| Compound | Symmetry | Case | Functional | Electron affinity (EA) [eV] |
|---|---|---|---|---|
| Al3As2Bi | I-4m2, tetragonal | (100) surface, 4.2 Å thick layer | GGA-PBEsol | 3.62 |
| Sb4Se3Te3 | C2/m | (010) surface, 4.2 Å film | GGA-PBEsol | 3.73 |
| CGe3Si2 | P3m1, trigonal | (11-20) surface, 3.7 Å thick layer | PBE+D3(BJ) | 4.24 |
| indium nitride (InN) | - | slab cut parallel to the (11-20) plane, roughly 7 Å in thickness, outermost In sites occupied by Sc | RPBE | 2.31 |
| zinc-blende AlP | F-43m | (110) surface, 11.6 Å film | GGA-PBE | 4.49 |
| In3PAs2 | C2221 | (110) surface, 17.1 Å film | LDA | 4.20 |
| ordered In0.5Ga0.5Se | P3m1, trigonal | isolated sheet, 2 layers thick | HSE06@PBE | 4.35 |
| strontium lanthanum gallate (SrLaGaO4) | I4mm, tetragonal | (100) surface, 3.8 Å thick layer | GGA-PBEsol | 1.81 |